Compound; Case; Theory; Remark; Energy required for desorption of the etch product [eV]
F-terminated α-Al2O3(0001) (15.3 F/nm²); reaction Al(CH3)* + 2 F* → Al vacancy + AlF2(CH3)(g) at a top Al atom (originally bonded to 3 O and 3 F), 1.37 nm² surface cell; r²SCAN+rVV10; not checked against measurements; 3.60
MgCl2(10-14); reaction Mg(acac)* + Cl* → Mg vacancy + MgCl(acac)(g) at a top Mg atom (originally bonded to 5 Cl), 1.56 nm² surface cell; HSE06-D3(BJ)//r²SCAN+rVV10; not checked against measurements; 2.90
fluorinated β-Ga2O3 (010) surface with an F coverage of 11.6 nm⁻²; reaction Ga(NH3)2* + 3 F* → Ga vacancy + GaF3(NH3)2(g) at a top Ga atom (originally bonded to 3 F and 2 O), 1.37 nm² surface cell; rev-vdW-DF2//r²SCAN+rVV10; "not checked against measurements; a state may be metastable; the surface is metastable, as it has a lower form"; 3.77
amorphous-state AlF3; reaction Al(Me2amd)2* + F* → Al vacancy + AlF(Me2amd)2(g) (Me2amd = N,N'-dimethylacetamidinate) at a top Al atom (originally bonded to 5 F), 1.39 nm² surface cell; HSE06-D3(BJ)//r²SCAN+rVV10; "not checked against measurements; one site of one small amorphous model"; 4.21
ZrF4(100) in the β phase; reaction Zr(HCOO)* + 3 F* → Zr vacancy + ZrF3(HCOO)(g) at a top Zr atom (originally bonded to 6 F), 1.54 nm² surface cell; ωB97M-V//r²SCAN+rVV10; not checked against measurements; 4.23
amorphous-state AlOF; reaction Al(NMe2)2* + F* → Al vacancy + AlF(NMe2)2(g) at a top Al atom (originally bonded to 4 F and 2 O), with surface reconstruction, 1.39 nm² surface cell; r²SCAN+rVV10; "not checked against measurements; one site of one small amorphous model"; 5.87
LaF3(0001); reaction La(C2H5)3* → La vacancy + La(C2H5)3(g) at a top La atom (originally bonded to 9 F), 1.33 nm² surface cell; RPBE//r²SCAN+rVV10; not checked against measurements; 0.57
CoCl2(10-14); reaction Co(PEt3)* + 2 Cl* → Co vacancy + CoCl2(PEt3)(g) at a top Co atom (originally bonded to 5 Cl), 1.49 nm² cell; HSE06-D3(BJ)//r²SCAN+rVV10; "not checked against measurements; another spin state is close in energy"; 3.08
non-crystalline HfO2 with 6.7 F atoms per square nanometre; reaction Hf(C2H5)3* + F* → Hf vacancy + HfF(C2H5)3(g) at a top Hf atom (originally bonded to 5 F and 1 O), 1.19 nm² surface cell; RPBE//r²SCAN+rVV10; "not checked against measurements; one patch of a glass that a learned potential made; the surface is metastable, as it has a lower form"; 0.28
(10-14) surface of NiCl2 with one extra NiCl2 unit; reaction Ni(py)* + 2 Cl* → NiCl2(py)(g) (py = pyridine) at the added Ni atom (originally bonded to 4 Cl), 1.44 nm² surface cell; r²SCAN+rVV10; not checked against measurements; 2.11
InF3(01-12); reaction In(OCH3)3* → In vacancy + In(OCH3)3(g) at a top In atom (originally bonded to 6 F), 1.17 nm² cell; r²SCAN+rVV10; not checked against measurements; 5.46
Co(0001) (one adatom); reaction CoCl2(PMe3)* → CoCl2(PMe3)(g) at the added Co atom (originally bonded to 3 Co), 1.31 nm² surface cell; RPBE//r²SCAN+rVV10; "not checked against measurements; a state may be metastable; another spin state is close in energy"; 1.56
fluorinated anatase TiO2(101) carrying 10.3 F/nm²; reaction Ti(hfac)3* + F* → Ti vacancy + TiF(hfac)3(g) at a top Ti atom (originally bonded to 4 O and 2 F), 1.16 nm² surface cell; rev-vdW-DF2//r²SCAN+rVV10; "not checked against measurements; a state may be metastable; crowded by its periodic images; the last uptake includes an O atom's return to its site"; 1.79
fluorine-terminated rutile SnO2(110) at 9.3 F nm⁻²; reaction Sn(OCH3)* + 3 F* → Sn vacancy + SnF3(OCH3)(g) at a top Sn atom (originally bonded to 5 O and 1 F), 1.29 nm² surface cell; HSE06-D3(BJ)//r²SCAN+rVV10; "not checked against measurements; a state may be metastable; sensitive to the slab's thickness"; 5.76
FeCl2(10-14); reaction Fe(PMe3)2* + 2 Cl* → Fe vacancy + FeCl2(PMe3)2(g) at a top Fe atom (originally bonded to 5 Cl), 1.50 nm² surface cell; r²SCAN+rVV10; "not checked against measurements; includes a rearrangement of the surface; the vacancy's form may be peculiar to r2SCAN+rVV10"; 1.71
bare (111) facet of bixbyite-structured In2O3; reaction InCl3(N2H4)2* + 3 H* (on O) → In vacancy holding 3 H + InCl3(N2H4)2(g) at a top In atom (originally bonded to 5 O), 1.78 nm² surface cell; HSE06-D3(BJ)//r²SCAN+rVV10; "not checked against measurements; a state may be metastable"; 3.47